optB86b-vdW run on IrPtSi₂ in P2₁/m, no. 11, (001) slab, 18.3 Å thick film finished: work function φ = 4.91 eV
DFT (PBEsol) run on NiGe, (100)-cut slab, approx. thickness 8 Å, Al instead of the outermost Ge finished: work function φ = 4.25 eV
DFT (PBE) run on YFe2Si2 in I4/mmm, (100) surface, 5.9 Å film (remark: doubtful) finished: work function φ = 4.33 eV
AM05 run on BiSbS3, neutral Sb vacancy in a sheet, 20-atom cell (remark: doubtful) finished: work function φ = 5.92 eV
PBE+D3(BJ) run on Bi₃Se₄ in R3̄m, no. 166, free-standing 2D crystal, number of layers: 2 finished: work function φ = 4.57 eV
DFT (PBEsol) run on CoNiSi₄ in R3̄m, no. 166, (112̄0) slab, 9.4 Å thick film finished: work function φ = 5.04 eV
DFT-LDA run on Hf₂Au in I4/mmm, no. 139, (001) slab, 17.3 Å thick film finished: work function φ = 4.26 eV
DFT-LDA run on TiSnS₂Se₂ in Cm, no. 8, free-standing 2D crystal, layer count 1 (remark: doubtful) finished: work function φ = 6.07 eV